{"formula": "(010) MgCd4STe4 surface", "sg": "Cm", "case": "4.6 Å thick layer", "xc": "DFT (LDA)", "remark": "doubtful: it includes the strain energy of another functional's geometry", "surface energy σ [J m⁻²]": 0.36}